Computed values

Mo(110) bearing 8.0 terrace O per nm², etch step *MoO + *O → MoO2(g) (the Mo is an adatom, and takes O from the terrace), 1.12 nm² slab cell by r²SCAN+rVV10 => Bader charge of the reacting O atom at the transition state -1.14 e
amorphous SiO2 with 4.1 OH per nm², reaction O-H* + MoO2Cl2 → O-MoO2Cl* + HCl at a full inhibitor layer of (dimethylamino)trimethylsilane (bound by SiMe3(NMe2) + H* → SiC3H9* + C2H7N; 2.8 per nm²), less one molecule per cell,, 1.45 nm² cell by r²SCAN+rVV10 (remark: one patch of a glass that a learned potential made; the slab has a lower form) => Bader charge of the reacting O atom at the transition state -1.41 e, Bader charge of the reacting H atom at the transition state 0.52 e, Bader charge of the reacting Mo atom at the transition state 2.56 e, Bader charge of the reacting Cl atom at the transition state -0.55 e
amorphous HfO2 with 6.7 OH per nm², reaction O-H* + HfCp(NMe2)3 → O-Hf(C5H5)(NMe2)2* + HNMe2 (HfCp(NMe2)3 = (cyclopentadienyl)tris(dimethylamido)hafnium) at a full inhibitor layer of butanethiol (bound by BuSH + OH* → C4H9S* + H2O; 3.3 per nm²), less one molecule per cell,, 1.19 nm² cell by r²SCAN+rVV10 (remark: an unconfirmed saddle; one patch of a glass that a learned potential made) => Bader charge of the reacting O atom at the transition state -1.30 e, Bader charge of the reacting H atom at the transition state 0.55 e, Bader charge of the reacting Hf atom at the transition state 2.38 e, Bader charge of the reacting N atom at the transition state -1.24 e
non-crystalline Si3N4 with 4.3 surface NH2 and 4.3 surface NH per square nanometer, reaction [C4H11O3Si]* + Mo(CO)6 → [C4H11O3Si]Mo(CO)5* + CO at a full inhibitor layer of butyltrihydroxysilane (bound by Si(nBu)(OH)3 + NH2* → SiC4H11O3* + NH3; 3.4 per nm²), less one molecule per cell,, in-plane cell area 1.16 nm² by r²SCAN+rVV10 (remark: an unconfirmed saddle; one patch of a glass that a learned potential made; the reference layer relaxed to a lower form; the slab has a lower form) => Bader charge of the reacting O atom at the transition state -1.47 e, Bader charge of the reacting Mo atom at the transition state 1.48 e, Bader charge of the reacting C atom at the transition state 1.11 e